First-principles data

Q: What does ωB97X-D3(BJ) give for gaseous CdH2⁻ (doublet, anion of: cadmium dihydride) (remark: the ion is at best metastable)?
A: The zero-point vibrational energy (ZPVE) is 0.203 eV.

Q: What does ωB97X-D3(BJ) give for gaseous nOctSH⁻ (doublet, in loosely held pieces, anion of: 1-octanethiol) (remark: the ion is at best metastable)?
A: The zero-point vibrational energy (ZPVE) is 6.518 eV.

Q: What does ωB97X-D3(BJ) give for gaseous ZrMeCl2 (name: dichloro(methyl)zirconium)?
A: The zero-point vibrational energy (ZPVE) is 0.975 eV, the lowest vibrational frequency in the harmonic approximation is 41 cm-1 and the highest harmonic vibrational frequency is 3123 cm-1.

Task: estimate the ωB97X-D3(BJ) result for gaseous InO2⁺ (singlet, cation of: indium dioxide) (remark: a ground state's spin is unsure).
Answer: zero-point vibrational energy (ZPVE) 0.101 eV

Q: What does ωB97X-D3(BJ) give for gaseous GeCl3(NMe2)⁻ (doublet, anion of: trichloro(dimethylamino)germane)?
A: The zero-point vibrational energy (ZPVE) is 2.327 eV.

Q: What does ωB97X-D3(BJ) give for gaseous SbMe2(NHMe)⁻ (doublet, anion of: dimethyl(methylamido)antimony) (remark: the ion is at best metastable)?
A: The zero-point vibrational energy (ZPVE) is 3.358 eV.

Q: What does ωB97X-D3(BJ) give for gaseous V(O)Me⁻ (quartet, anion of: methyloxovanadium)?
A: The zero-point vibrational energy (ZPVE) is 0.967 eV, the lowest vibrational frequency in the harmonic approximation is 88 cm-1 and the highest harmonic vibrational frequency is 3068 cm-1.

Q: What does ωB97X-D3(BJ) give for gaseous SiMe3Et (name: ethyltrimethylsilane)?
A: The zero-point vibrational energy (ZPVE) is 4.824 eV.

Task: estimate the ωB97X-D3(BJ) result for gaseous Si(SiH3)Cl (name: chloro(silyl)silicon).
Answer: zero-point vibrational energy (ZPVE) 0.715 eV, lowest vibrational frequency in the harmonic approximation 88 cm-1 and highest harmonic vibrational frequency 2237 cm-1

Task: estimate the ωB97X-D3(BJ) result for gaseous InCl2(dmae)⁻ (doublet, anion of: dichloro(2-dimethylaminoethoxo)indium).
Answer: zero-point vibrational energy (ZPVE) 3.997 eV

Task: estimate the ωB97X-D3(BJ) result for gaseous TaF4(OiPr) (name: tetrafluoro(isopropoxo)tantalum).
Answer: zero-point vibrational energy (ZPVE) 2.935 eV

Task: estimate the ωB97X-D3(BJ) result for gaseous Ni(CO)2(py)⁻ (doublet, anion of: dicarbonyl(pyridine)nickel).
Answer: zero-point vibrational energy (ZPVE) 2.806 eV

Q: What does ωB97X-D3(BJ) give for gaseous GaHEt⁻ (singlet, anion of: ethylhydridogallium)?
A: The zero-point vibrational energy (ZPVE) is 1.838 eV.

Q: What does ωB97X-D3(BJ) give for gaseous GeCp2 (name: bis(cyclopentadienyl)germanium)?
A: The zero-point vibrational energy (ZPVE) is 4.563 eV.

Q: What does ωB97X-D3(BJ) give for gaseous GaH2(OEt) (name: ethoxodihydridogallium)?
A: The zero-point vibrational energy (ZPVE) is 2.294 eV.

Task: estimate the ωB97X-D3(BJ) result for gaseous TiCpBr2 (name: dibromo(cyclopentadienyl)titanium).
Answer: zero-point vibrational energy (ZPVE) 2.380 eV

Q: What does ωB97X-D3(BJ) give for gaseous ZnEt(OEt)⁺ (doublet, cation of: ethoxo(ethyl)zinc)?
A: The zero-point vibrational energy (ZPVE) is 3.595 eV.

Task: estimate the ωB97X-D3(BJ) result for gaseous SiH2FCl (name: chlorofluorosilane).
Answer: zero-point vibrational energy (ZPVE) 0.598 eV, lowest vibrational frequency in the harmonic approximation 249 cm-1 and highest harmonic vibrational frequency 2316 cm-1

Task: estimate the ωB97X-D3(BJ) result for gaseous In(MeCp)Me (name: methyl(methylcyclopentadienyl)indium).
Answer: zero-point vibrational energy (ZPVE) 3.967 eV

Q: What does ωB97X-D3(BJ) give for gaseous ScCl2(NEtMe)⁺ (doublet, rearranged, cation of: dichloro(ethylmethylamido)scandium)?
A: The zero-point vibrational energy (ZPVE) is 3.035 eV.

Q: What does ωB97X-D3(BJ) give for gaseous B(OiPr) (name: isopropoxoboron)?
A: The zero-point vibrational energy (ZPVE) is 2.738 eV.

Q: What does ωB97X-D3(BJ) give for gaseous SiH3I⁺ (doublet, cation of: iodosilane)?
A: The zero-point vibrational energy (ZPVE) is 0.674 eV, the lowest vibrational frequency in the harmonic approximation is 278 cm-1 and the highest harmonic vibrational frequency is 2349 cm-1.

Q: What does ωB97X-D3(BJ) give for gaseous InMe2Cl⁻ (doublet, anion of: chlorodimethylindium)?
A: The zero-point vibrational energy (ZPVE) is 1.913 eV.

Q: What does ωB97X-D3(BJ) give for gaseous OsBr4⁻ (quartet, anion of: osmium tetrabromide)?
A: The zero-point vibrational energy (ZPVE) is 0.084 eV, the lowest vibrational frequency in the harmonic approximation is 21 cm-1 and the highest harmonic vibrational frequency is 254 cm-1.